DFT results

the reaction HCN* → CH* + N* on Al-terminated NiAl(100) / r2SCAN+rVV10//rev-vdW-DF2 (remark: the same calculation in rev-vdW-DF2 missed its lab check) / transition-state energy relative to the adsorbed reactant 1.37 eV / energy of the activated complex relative to the reactant in the gas phase -1.20 eV
reaction Al(acac)Cl* → Al(acac)* + Cl* on Al/Cu-terminated η2-CuAl(001) (axes b < c < a), acac: acetylacetonate / r2SCAN+rVV10//rev-vdW-DF2 (remark: the same calculation in rev-vdW-DF2 missed its lab check) / transition-state energy relative to the adsorbed reactant 0.89 eV
the reaction SiH3Cl* → SiH3* + Cl* on Si-terminated NbSi2(10-12) precovered with 13.7 Si per nm², 1.53 nm² cell / r2SCAN+rVV10//rev-vdW-DF2 (remark: the same calculation in rev-vdW-DF2 missed its lab check on clean surfaces' barriers; the layer has a lower arrangement that the search missed) / transition-state energy relative to the adsorbed reactant 0.68 eV / energy of the activated complex relative to the reactant in the gas phase 0.30 eV
surface reaction Ir(CH2CHCH2)(CO)_ads → Ir(CO)_ads + CH2CHCH2_ads over Ir(100) / optB88-vdW//rev-vdW-DF2 (remark: the same calculation in rev-vdW-DF2 missed its lab check) / transition-state energy relative to the adsorbed reactant 0.31 eV
reaction Hf(N(CH3)2)3(NH3)* → Hf(N(CH3)2)2(NH3)* + N(CH3)2* on Hf/N-terminated HfN(100) / RPBE//rev-vdW-DF2 / transition-state energy relative to the adsorbed reactant 0.51 eV
the reaction Al(acac)(CH3)2* → Al(CH3)2* + acac* on Cu(111), acac: acetylacetonate / r2SCAN+rVV10//rev-vdW-DF2 (remark: the same calculation in rev-vdW-DF2 missed its lab check; DFT didn't follow the whole path) / transition-state energy relative to the adsorbed reactant 1.29 eV / energy of the activated complex relative to the reactant in the gas phase 0.34 eV
H abstraction from HCOOH* forming HCOO* and H* on Ru(0001) functionalized with 2.5 acac per nm², 1.59 nm² cell, acac: acetylacetonate / RPBE//rev-vdW-DF2 (remark: the reactant is unbound in this method, so this means little; the top lies below the separated reactants or products) / transition-state energy relative to the adsorbed reactant -0.02 eV
the reaction ScI3* → ScI2* + I* on Al/Sc-terminated Al3Sc(111) precovered with 10.3 H per nm², 1.16 nm² cell / RPBE//rev-vdW-DF2 (remark: the barrier may be too high, as the path starts above the reactants' lowest state; the saddle has no imaginary mode on a rigid slab) / transition-state energy relative to the adsorbed reactant 0.95 eV / energy of the activated complex relative to the reactant in the gas phase -0.47 eV / transition-state destabilization relative to the clean surface, both energies referenced to the gas (positive = less stable) 1.08 eV